formula  symmetry  case  method  remark  result
gaseous AlMe(SMe)  -  name: (methanethiolato)(methyl)aluminium  ωB97X-D3(BJ)  -  Al–C distance (center to ligand) 1.966 Å; Al–S separation 2.184 Å; carbon–aluminum–sulfur angle 115 deg
amorphous oxide with a metal composition of In:Ga:Zn = 5:1:6  -  Zn atom (bonded to 5 O at 1.95 to 2.47 Å), defect-free, quenched sample 1  r²SCAN  such values missed their lab check; a learned potential made the glass; the sign means little, as η is near 1  QCC C_Q for Zn-67 -16.3 MHz; electric field gradient asymmetry parameter 0.90
monoclinic hafnium oxide  P21/c, #14  (F_{i} + Sn_{Hf}) complex, charge -1, atom: O with 2 Hf at 2.04 to 2.05 Å and 1 Sn at 2.15 Å, 2.2 Å from the defect  PBEsol ΔSCF on r²SCAN geometries  such values missed their lab check  ΔEB(O 1s) relative to the same site in the perfect lattice -0.35 eV; O 1s core-level binding energy shift relative to the average over O sites in the perfect crystal -0.59 eV
Al3 Ni2  P-3m1, #164  (01-11) facet, outer planes as cut: Ni/Al/Al/Ni at depths of 0.0/0.4/1.4/1.8 Å, axes: 4.0 × 4.0 × 4.9 Å  rev-vdW-DF2  not checked against measurements  workfunction 4.77 eV
molybdenum disilicide  I4/mmm, #139  Ga substituting for Mo at the (110) stacking fault, with a shift of 1/4[1-11]  r²SCAN  -  Bader charge on Ga at the site closest to the fault plane 0.39 e; nearest-neighbor distance of Ga on the site nearest the fault plane 2.513 Å; Bader charge on Ga in the bulk-like region far from the fault 0.36 e; shortest interatomic distance to Ga at a site far from the fault 2.663 Å; ΔV_rel at a site remote from the fault plane 4.6 Å^3
the gas-phase dissociative electron attachment e⁻ + PdCp(allyl) → PdCp + allyl⁻  -  -  r²SCAN-D4//ωB97X-D3(BJ)  not checked against measurements; a structure keeps a stray imaginary mode  Eth (thermochemical, 0 K) 2.76 eV
oxygen vacancy near the a-HfO2/a-In3GaZn2O8 interface  -  6.4 Å into the amorphous In3GaZn2O8 from interface 1, total charge +2, reaction: H in the O vacancy + H on a nearby anion → the vacancy + H2  HISS  one path at one site in one model; not checked against measurements  reverse activation energy 0.90 eV
gallium arsenide  F-43m, #216  As PKA, bonded to 4 Ga, 144-atom cell at 0 K, kicked along [0.75 0.4 1], 54° from pointing at a bonded neighbour, on a line that passes 1.3 Å from the As atom 3.8 Å ahead  r²SCAN molecular dynamics  -  maximum displacement of the primary knock-on atom after a recoil of 15.7 eV 5.29 Å; maximum displacement of the primary knock-on atom after a recoil of 17.2 eV 5.81 Å
calcium disilicide  R-3m, #166  randomly distributed Si vacancies, 6.1 per 100 lattice sites, or 9% of the Si sites  r²SCAN on PBEsol geometries  -  approx. Ca share of PDOS(EF) 36 %; approx. Si share of PDOS(EF) 64 %
silicon (100)-(2×1) surface, dimer dangling bonds each saturated by one H  -  reaction Si-H* + MoOCl4 → Si-MoOCl3* + HCl (ligand exchange on a hydrogen-ended surface), 1.18 nm² cell  HSE06-D3(BJ)//r²SCAN+rVV10  not checked against measurements; a more strongly bound state lies off this path; its electronic state is in doubt  E_ads before reaction (negative = bound) -0.87 eV
hydroxylated α-Al2O3(0001), with 15.3 bridging OH per nm²  -  surface O atom (bonded to 2 Al, and to Al of the adsorbate; level with the adsorbate-free surface's top heavy atom; one of 2 alike) beside the adsorbed product of the step O-H* + O-AlMeCl* → (O)2AlCl* + CH4 (earlier: AlMe2Cl monomer binds at O-H and loses Me as CH4), coverage 0.73 per nm²  HSE06 ΔSCF on r²SCAN+rVV10 geometries  its lab check passed, but had no case like this; the product may have lower forms  O 1s XPS binding energy referred to the vacuum level of the surface before adsorption and calibrated to a single measured peak 534.15 eV; O 1s chemical shift referenced to the substrate's own O 1s line -0.01 eV
amorphous oxide with a metal composition of In:Ga:Zn = 2:3:1  -  In atom (neighbours O at 2.07, 2.13, 2.16, 2.29, 2.34, 2.35 and 2.63 Å; nearest metal In at 3.20 Å; 5.88 Å from the defect) at an O vacancy (charge +1; the missing O was bonded to 2 In, 1 Ga and 1 Zn; nearest metals Zn at 1.6 Å, In at 1.9 Å, In at 2.4 Å, Ga at 2.6 Å and Ga at 3.7 Å)  LAK on r²SCAN geometries  not checked against measurements; a learned potential made the glass; it may ionize in a larger cell; the isotropic part lacks core polarization; this form is never the stable one in HSE06  isotropic hyperfine parameter a for In-115 62.8 MHz; A_min(¹¹⁵In) (hyperfine principal value of smallest magnitude) 61.8 MHz; A_mid(¹¹⁵In) (hyperfine principal value of intermediate magnitude) 61.8 MHz; ¹¹⁵In A-tensor principal value (largest by absolute value) 64.8 MHz
sublimation 1/2 Cu2(C10H17N2)2(s) → CuC10H17N2(g) (C10H17N2 has SMILES CC1(C)CC2CC(C)(C)[N-]C2=N1)  -  molecular crystal, space group Pbca, 4 formula units per primitive cell  rev-vdW-DF2  this method missed its lab check on differences between like compounds; this functional's sublimation energies depend on the pseudopotentials  static energy of sublimation ΔE_sub, phonons and molecular vibrations excluded 347.0 kJ/mol; sublimation enthalpy ΔH_sub at 298 K 340.5 kJ/mol
4H-silicon carbide  -  Se_{C}, in its lowest form at each charge  DD-r²SCAN  not checked against measurements  minimum principal component of the elastic dipole tensor, charge state +2, Fermi level at the valence band maximum (positive for expansion) 12.8 eV; second-largest principal value of the elastic dipole tensor Pij at q = +2 with the Fermi level at the valence band edge (positive sign for expansion) 22.3 eV; P1 in the +2 charge state for EF = Ev (elastic dipole principal values ordered P1 ≥ P2 ≥ P3, positive for dilatation of the crystal) 22.3 eV
the gas-phase reaction Mo(thd)3 + H2 → MoH(thd)2 + Hthd  -  thd: 2,2,6,6-tetramethyl-3,5-heptanedionato  ωB97M-V//PBE0-D3(BJ)  not checked against measurements  reaction enthalpy at 298 K 204.4 kJ/mol; reaction Gibbs energy, ΔrG, at T = 298 K and p = 1 bar 177 kJ/mol; reaction Gibbs energy, ΔrG, at T = 500 K and p = 1 bar 158 kJ/mol; reaction Gibbs energy, ΔrG, at T = 700 K and p = 1 bar 139 kJ/mol
low-cristobalite SiO2(101) with 4.9 single silanol groups per square nanometre  -  reaction O-Hf(NEt2)3* → O-Hf(NEt2)(NEtCHMe)* + HNEt2 (hydrogen transfer between ligands; following O-H* + Hf(NEt2)4 → O-Hf(NEt2)3* + HNEt2; the grafted Hf is bonded to one O and one OH of the surface), 1.63 nm² cell  RPBE//r²SCAN+rVV10  not checked against measurements; other bonds change too  energy barrier of the reverse surface reaction, from adsorbed products 0.64 eV; overall energy barrier including desorption (largest rise from any state to a later one) 1.51 eV